Simulation summary

According to HSE06, a sheet of Mg2ZnCl6 has an electron affinity of 2.47 eV.

According to r²SCAN, the (0 0 1) MgPt2Al surface (space group P21) (t_film = 5.0 Å) (remark: doubtful) has a density of states within about 0.2 eV of the Fermi level of 0.388 states/eV per atom.

At the LDA level, D019 Ti3Ga shows a density of states within about 0.4 eV of the Fermi level of 1.017 states/eV per atom.

According to r²SCAN, a nanosheet of ReMoW2S8 has a density of states within about 0.4 eV of the Fermi level of 0.264 states/eV per atom.